Calculated properties

At the r²SCAN+rVV10 level, triclinic (N2H6)(C2O2N8) (P-1) shows an electron density of states mass of 8.0 m_e, an effective density of conduction states at 300 K of 5.6e+20 per cm³, a distance to the next conduction band of 0.58 eV, a hole mass of 4.4 m_e, a hole density of states mass of 7.0 m_e and an effective density of valence states at 300 K of 4.6e+20 per cm³.
At the r²SCAN+rVV10 level, orthorhombic BaHfTe3 (Pnma) shows an electron density of states mass of 0.92 m_e, an effective density of conduction states at 300 K of 2.2e+19 per cm³, a distance to the next conduction band of 0.00 eV, a hole mass of 0.64 m_e, a hole density of states mass of 1.0 m_e and an effective density of valence states at 300 K of 2.5e+19 per cm³.
At the r²SCAN+U level, monoclinic CoNpF6 (C2/m) shows an electron density of states mass of 41 m_e, an effective density of conduction states at 300 K of 6.6e+21 per cm³, a distance to the next conduction band of its spin of 0.13 eV, a hole mass of 48 m_e, a hole density of states mass of 31 m_e and an effective density of valence states at 300 K of 4.3e+21 per cm³.
At the r²SCAN+rVV10 level, trigonal Rb3Li2NpCl9 (P-3m1) shows an electron density of states mass of 6.9 m_e, an effective density of conduction states at 300 K of 4.6e+20 per cm³, a distance to the next conduction band of its spin of 0.00 eV, a distance to the conduction bottom of the other spin of 0.50 eV, a hole mass of 11 m_e and a hole density of states mass of 4.6 m_e.
At the r2SCAN level, KFeP2S7 (C2) shows an electron density of states mass of 6.9 m_e, an effective density of conduction states at 300 K of 4.6e+20 per cm³, a distance to the next conduction band of its spin of 0.13 eV, a hole mass of 3.9 m_e, a hole density of states mass of 3.7 m_e and an effective density of valence states at 300 K of 1.8e+20 per cm³.
At the r²SCAN+U+rVV10 level, monoclinic Rb2LiVBr6 (C2/m) shows an electron density of states mass of 14 m_e, an effective density of conduction states at 300 K of 1.3e+21 per cm³, a distance to the next conduction band of its spin of 1.19 eV, a hole mass of 11 m_e, a hole density of states mass of 8.8 m_e and an effective density of valence states at 300 K of 6.5e+20 per cm³.
At the r²SCAN+U+rVV10 level, Na2MoCl6 (R-3) shows an electron density of states mass of 1.5 m_e, an effective density of conduction states at 300 K of 4.5e+19 per cm³, a distance to the next conduction band of its spin of 2.72 eV, a distance to the conduction bottom of the other spin of 1.26 eV, a hole mass of 3.7 m_e and a hole density of states mass of 6.1 m_e.
At the r2SCAN level, hexagonal BaLuSi4N7 (P6_3mc) shows an electron density of states mass of 0.84 m_e, an effective density of conduction states at 300 K of 1.9e+19 per cm³, a distance to the next conduction band of 0.00 eV, a hole mass of 2.0 m_e, a hole density of states mass of 5.5 m_e and an effective density of valence states at 300 K of 3.2e+20 per cm³.
According to r²SCAN+rVV10, monoclinic C9H11ClN6O2 (P2_1) has an electron density of states mass of 7.1 m_e, an effective density of conduction states at 300 K of 4.8e+20 per cm³, a distance to the next conduction band of 0.16 eV, a hole mass of 15 m_e, a hole density of states mass of 11 m_e and an effective density of valence states at 300 K of 9e+20 per cm³.
At the r²SCAN+rVV10 level, trigonal KNpGeBr6 (P-31c) shows an electron density of states mass of 18 m_e, an effective density of conduction states at 300 K of 1.9e+21 per cm³, a distance to the next conduction band of its spin of 0.00 eV, a distance to the conduction bottom of the other spin of 0.75 eV, a hole density of states mass of 19 m_e and an effective density of valence states at 300 K of 2e+21 per cm³.
At the r2SCAN level, Li3Tl2RhO6 (C2/m) shows an electron density of states mass of 0.85 m_e, an effective density of conduction states at 300 K of 2e+19 per cm³, a distance to the next conduction band of 1.87 eV, a hole mass of 3.2 m_e, a hole density of states mass of 6.0 m_e and an effective density of valence states at 300 K of 3.6e+20 per cm³.
In experiments on SiC (6H, P63mc), the hole mass is 1 m_e. At the r2SCAN level, 27R-SiC (R3m) shows an electron density of states mass of 0.98 m_e, an effective density of conduction states at 300 K of 2.4e+19 per cm³, a distance to the next conduction band of 0.30 eV, a hole mass of 1.4 m_e, a hole density of states mass of 2.3 m_e and an effective density of valence states at 300 K of 8.8e+19 per cm³.